Simulation summary

crystal, symmetry, method, remark, result
Mg7Au2In intermetallic, No. 139, r2SCAN meta-GGA, -, energy of formation -0.35 eV/atom
CrNiPt14 intermetallic, No. 123, r2SCAN meta-GGA, -, nearest neighbours (Cr–Pt) 2.72 Å; nearest neighbours (Ni–Pt) 2.72 Å; nearest neighbours (Pt–Pt) 2.72 Å
Nd3LiSiS7, No. 173, r2SCAN meta-GGA, -, hole mass (in the ab plane) 4.2 m_e; hole mass (along c) 0.41 m_e
Mg17PdZn11, Cm, r2SCAN meta-GGA, -, states at the Fermi level per eV per atom of its element (Pd 4d) 0.11; states at the Fermi level per eV per atom of its element (Zn 3d) 0.005
sodium magnesium scandium chloride (NaMgScCl6), No. 163, r2SCAN+rVV10, -, energy of formation -2.35 eV/atom
HfCoRhAl intermetallic, No. 216, r2SCAN meta-GGA, -, elastic constant (C11) 279 GPa; elastic constant (C12) 135 GPa; elastic constant (C44) 105 GPa
rubidium zinc gold sulfide (RbZnAuS2), No. 67, r2SCAN+rVV10, -, mean electron mass 0.51 m_e
titanium sulfide (Ti2S), No. 58, r2SCAN meta-GGA, -, reflectance (450 nm) 52 %; reflectance (550 nm) 53 %; reflectance (633 nm) 56 %; reflectance (650 nm) 56 %
Mg2Cu2Ga, Immm, r2SCAN meta-GGA, -, states at the Fermi level per eV per atom of its element (Cu 3d) 0.080; states at the Fermi level per eV per atom of its element (Ga 4s) 0.057; states at the Fermi level per eV per atom of its element (Ga 4p) 0.49
CeYS2F2, P4mm, r2SCAN meta-GGA, -, reflectance (450 nm) 21 %; reflectance (550 nm) 19 %; reflectance (633 nm) 18 %; reflectance (650 nm) 18 %
barium scandium titanium oxide (Ba3ScTi2O8), No. 164, r2SCAN+U, -, field gradient Vzz (Sc) -1.27 ×10²¹ V/m²; field gradient's asymmetry (Sc) 0.00; quadrupole coupling size (Sc) 6.78 MHz; highest NQR line (Sc) 1.45 MHz; field gradient Vzz (Ti) -4.32 ×10²¹ V/m²; field gradient's asymmetry (Ti) 0.00
cesium calcium vanadium oxide (Cs2CaV2O7), No. 14, r2SCAN shifted to the HSE06 gap, -, refractive index at long wavelengths 1.83; electronic permittivity 3.36; refractive index at 589 nm 1.87; birefringence at long wavelengths 0.096; birefringence at 589 nm 0.102; Abbe number 30
Pd8As, I4/mmm, r2SCAN meta-GGA, elastically unstable, density 11.4 g/cm³
SnAs2O7, No. 14, r2SCAN meta-GGA, -, energy of formation -1.46 eV/atom
PuCu6Al6 intermetallic, No. 71, r2SCAN meta-GGA, -, volume 14.4 Å³/atom
calcium rhodium iridium germanide (Ca2RhIrGe4), No. 38, r2SCAN meta-GGA, -, resistivity times mean free path along worst axis 22.5 ×10⁻¹⁶ Ω m²